formula & symmetry & system & method & remark & mean electron effective mass [m_e] \\
\hline
CsCaI3 & Cmcm & - & GGA-PBEsol & - & 0.63 \\
CH4N2Te & Pnma & - & mBJ & - & 1.77 \\
scheelite LuNbO4 & I41/a & - & r²SCAN & doubtful & 2.30 \\
Sc2LiAgTe4 & Ima2 & - & GGA-PBEsol & - & 0.61 \\
BaSbH & P1, #1 & under biaxial strain of +1.5% in the (010) plane & GGA-PBEsol & doubtful: the gap is so narrow that the bands may be inverted & 0.22 \\
C6H6Se4 & P21 & - & LDA & - & 1.97 \\
CdScPS & R3m & - & SCAN & - & 0.27 \\
GaAlSe2 & P-6m2 & -1% biaxial strain in the (0001) plane & r2SCAN+D3(BJ) & - & 0.59 \\
AuTlI4 & C2/m, #12 & - & LDA & doubtful: the gap is so narrow that the bands may be inverted & 0.40 \\
BaCa5Ir2O12 & P1, #1 & - & r²SCAN & doubtful & 1.45 \\
Ca6SSe3Te2 & C2/m, #12 & - & r²SCAN & doubtful & 0.39 \\
Ti2SiGeO8 & I-4m2, #119 & - & HSE06 & - & 3.04 \\
Si2H7N3O2 & P-1 & - & rVV10 & - & 3.03 \\
C2H6N10O2 & P-1, #2 & - & optB86b-vdW & doubtful & 3.22 \\
BiSbO4 & Cmmm, #65 & - & r²SCAN & doubtful: two programs disagree under PBEsol & 0.66 \\
K3NaCl8F4 & I4/mmm, #139 & - & r²SCAN & - & 0.57 \\